Simulation summary

Co substituting Si at the coincidence heterointerface of B20-structure CoSi(001) with O-terminated α-quartz SiO2(0001), one antisite atom per 1.54 nm², 8:7 coincidence of surface cells, 0° rotation, SiO2 strained by 2.9% and 1.8% by RPBE (remark: the same calculation in r2SCAN missed its lab check; an idealized interface, with no sites tried inside the SiO2; the partner has distorted; the host has moments that may be an artifact; the interface was relaxed in a higher electronic state; the conductor would break within itself first; the fracture surfaces are metastable; the bare oxygen-rich face may have a lower form) => Rice–Wang ΔW_sep per antisite atom (CoSi fracture surface, < 0 embrittling) -0.70 eV
Si substituting for Co at the coincidence interface of Si-terminated CoSi2(111) with Ti(0001), interfacial area of 0.86 nm² per antisite, 7:12 surface-cell matching, rotated 10.9°, strains of -2.2% and -2.2% applied to Ti by RPBE (remark: the same calculation in r2SCAN missed its lab check; an idealized interface, with no sites tried inside the Ti; the partner has distorted; the fracture surfaces are metastable; the interface was relaxed in a higher electronic state; the conductor would break within itself first) => Rice-Wang change in the work of separation per antisite atom, antisite on the Ti fracture surface (negative if embrittling) -1.78 eV